DFT results

crystal & symmetry & system & theory & result \\
\hline
PdTe2 & P-3m1 & - & r²SCAN & basal-plane ρλ 13.27 10⁻¹⁶ Ω m²; ρλ along the c-axis 15.45 10⁻¹⁶ Ω m² \\
rock-salt NbC & - & +1.5% uniaxial strain along [001], other dimensions held & PBEsol & basal-plane ρλ 7.113 10⁻¹⁶ Ω m²; ρλ along the c-axis 7.225 10⁻¹⁶ Ω m²; energy difference ΔE with respect to the unstrained lattice 5.092 meV/atom; uniaxial stress (+ tensile, − compressive) 9.803 GPa \\
tetragonal AlCu & P4/nmm, No. 129 & - & PBEsol & basal-plane ρλ 9.449 10⁻¹⁶ Ω m²; ρλ along the c-axis 13.87 10⁻¹⁶ Ω m² \\
trigonal PtAg2 & P-3m1, No. 164 & - & PBEsol & basal-plane ρλ 8.007 10⁻¹⁶ Ω m²; ρλ along the c-axis 14.24 10⁻¹⁶ Ω m² \\
hexagonal ZrWGe2 & P-6m2, No. 187 & - & PBEsol & basal-plane ρλ 9.853 10⁻¹⁶ Ω m²; ρλ along the c-axis 11.41 10⁻¹⁶ Ω m² \\
RuCoNiAl3 & P4mm & - & r²SCAN & basal-plane ρλ 13.36 10⁻¹⁶ Ω m²; ρλ along the c-axis 27.82 10⁻¹⁶ Ω m²; Poisson's ratio from the Hill-averaged bulk and shear moduli 0.241; polycrystalline P-wave velocity 7.225 km s⁻¹; transverse wave speed cT in a polycrystalline solid 4.220 km s⁻¹; elastic Debye temperature θD 605.9 K \\
alpha-Ti & P63/mmc & -0.8% biaxial strain in the (0001) plane & r²SCAN & basal-plane ρλ 13.51 10⁻¹⁶ Ω m²; ρλ along the c-axis 10.18 10⁻¹⁶ Ω m²; energy difference ΔE with respect to the unstrained lattice 1.610 meV/atom; avg. in-plane stress (+ = tension) -1.830 GPa \\
AlB2-type MgB2 & P6/mmm, No. 191 & at 5 GPa & LDA & basal-plane ρλ 8.012 10⁻¹⁶ Ω m²; ρλ along the c-axis 9.934 10⁻¹⁶ Ω m² \\
B1 LaS & - & +1% biaxial strain in the (001) plane & PBEsol & basal-plane ρλ 11.28 10⁻¹⁶ Ω m²; ρλ along the c-axis 10.69 10⁻¹⁶ Ω m²; energy difference ΔE with respect to the unstrained lattice 3.574 meV/atom; avg. in-plane stress (+ = tension) 2.251 GPa \\
tetragonal ordered PtGe0.5Si0.5 & P4/mmm, No. 123 & on the lattice of Ru2GeSi & PBEsol & basal-plane ρλ 8.150 10⁻¹⁶ Ω m²; ρλ along the c-axis 9.449 10⁻¹⁶ Ω m² \\
trigonal TaRuCN & P3m1, No. 156 & - & PBEsol & basal-plane ρλ 16.17 10⁻¹⁶ Ω m²; ρλ along the c-axis 7.258 10⁻¹⁶ Ω m² \\
TiRhAl2 & P-6m2 & on the lattice of TiAgAl2 & r²SCAN & basal-plane ρλ 9.156 10⁻¹⁶ Ω m²; ρλ along the c-axis 17.68 10⁻¹⁶ Ω m² \\
trigonal AgTiS2 & P-3m1, No. 164 & - & PBEsol & basal-plane ρλ 10.59 10⁻¹⁶ Ω m²; ρλ along the c-axis 42.84 10⁻¹⁶ Ω m² \\
AgIn3 & P-3m1 & - & PBEsol & basal-plane ρλ 8.218 10⁻¹⁶ Ω m²; ρλ along the c-axis 8.728 10⁻¹⁶ Ω m² \\
B2 CoAl & Pm-3m & +2.25% biaxial strain in the (111) plane, other dimensions held & PBEsol & basal-plane ρλ 16.96 10⁻¹⁶ Ω m²; ρλ along the c-axis 17.02 10⁻¹⁶ Ω m²; energy difference ΔE with respect to the unstrained lattice 16.44 meV/atom; avg. in-plane stress (+ = tension) 9.809 GPa \\
trigonal Ta2B & P-3m1, No. 164 & on the lattice of Ta2C & PBEsol & basal-plane ρλ 7.710 10⁻¹⁶ Ω m²; ρλ along the c-axis 12.67 10⁻¹⁶ Ω m² \\
tetragonal Pt2Si & I4/mmm, No. 139 & +1% biaxial strain in the (001) plane & PBEsol & basal-plane ρλ 16.97 10⁻¹⁶ Ω m²; ρλ along the c-axis 6.306 10⁻¹⁶ Ω m²; energy difference ΔE with respect to the unstrained lattice 3.335 meV/atom; avg. in-plane stress (+ = tension) 3.209 GPa \\
hcp Tc & - & - & WC & basal-plane ρλ 5.495 10⁻¹⁶ Ω m²; ρλ along the c-axis 3.801 10⁻¹⁶ Ω m² \\
face-centered tetragonal In & - & +1.5% biaxial strain in the (001) plane, other dimensions held & PBEsol & basal-plane ρλ 6.992 10⁻¹⁶ Ω m²; ρλ along the c-axis 7.621 10⁻¹⁶ Ω m²; energy difference ΔE with respect to the unstrained lattice 3.059 meV/atom; avg. in-plane stress (+ = tension) 1.315 GPa \\
hcp Lu & - & - & PBEsol & basal-plane ρλ 13.52 10⁻¹⁶ Ω m²; ρλ along the c-axis 5.875 10⁻¹⁶ Ω m² \\
dhcp Ag & - & at 7.5 GPa & r²SCAN & basal-plane ρλ 8.298 10⁻¹⁶ Ω m²; ρλ along the c-axis 8.519 10⁻¹⁶ Ω m² \\
rock-salt TiC & - & +2.4% biaxial strain in the (001) plane & rev-vdW-DF2 & basal-plane ρλ 24.40 10⁻¹⁶ Ω m²; ρλ along the c-axis 25.34 10⁻¹⁶ Ω m²; energy difference ΔE with respect to the unstrained lattice 19.62 meV/atom; avg. in-plane stress (+ = tension) 12.51 GPa \\
tetragonal Ti2CuAl & P4/mmm, No. 123 & - & PBEsol & basal-plane ρλ 9.663 10⁻¹⁶ Ω m²; ρλ along the c-axis 21.94 10⁻¹⁶ Ω m²; Poisson's ratio from the Hill-averaged bulk and shear moduli 0.289; polycrystalline P-wave velocity 6.417 km s⁻¹; transverse wave speed cT in a polycrystalline solid 3.495 km s⁻¹; elastic Debye temperature θD 473.6 K \\
tetragonal Ag2InGe & P4/mmm, No. 123 & - & r²SCAN & basal-plane ρλ 8.761 10⁻¹⁶ Ω m²; ρλ along the c-axis 11.42 10⁻¹⁶ Ω m² \\
hexagonal Pd2CuIn & P-6m2, No. 187 & - & PBEsol & basal-plane ρλ 10.54 10⁻¹⁶ Ω m²; ρλ along the c-axis 12.44 10⁻¹⁶ Ω m² \\
tetragonal MoCu & P4/mmm, No. 123 & - & r²SCAN & basal-plane ρλ 4.877 10⁻¹⁶ Ω m²; ρλ along the c-axis 12.04 10⁻¹⁶ Ω m² \\
trigonal HfTaC & P3m1, No. 156 & - & PBEsol & basal-plane ρλ 8.401 10⁻¹⁶ Ω m²; ρλ along the c-axis 8.404 10⁻¹⁶ Ω m² \\
hexagonal YGa2 & P6/mmm, No. 191 & - & PBEsol & basal-plane ρλ 13.26 10⁻¹⁶ Ω m²; ρλ along the c-axis 17.03 10⁻¹⁶ Ω m² \\
rock-salt YS & Fm-3m, No. 225 & +1.6% biaxial strain in the (001) plane, other dimensions held & PBEsol & basal-plane ρλ 10.14 10⁻¹⁶ Ω m²; ρλ along the c-axis 9.727 10⁻¹⁶ Ω m²; energy difference ΔE with respect to the unstrained lattice 8.858 meV/atom; avg. in-plane stress (+ = tension) 4.106 GPa \\
D022 TiAl3 & - & - & PBEsol & basal-plane ρλ 14.09 10⁻¹⁶ Ω m²; ρλ along the c-axis 15.17 10⁻¹⁶ Ω m² \\
tetragonal NbRh & P4/mmm, No. 123 & - & optB88-vdW & basal-plane ρλ 5.806 10⁻¹⁶ Ω m²; ρλ along the c-axis 5.703 10⁻¹⁶ Ω m² \\
tetragonal Ti2Ag & I4/mmm, No. 139 & +1.5% biaxial strain in the (001) plane & PBEsol & basal-plane ρλ 18.13 10⁻¹⁶ Ω m²; ρλ along the c-axis 10.60 10⁻¹⁶ Ω m²; energy difference ΔE with respect to the unstrained lattice 1.034 meV/atom; avg. in-plane stress (+ = tension) 1.098 GPa \\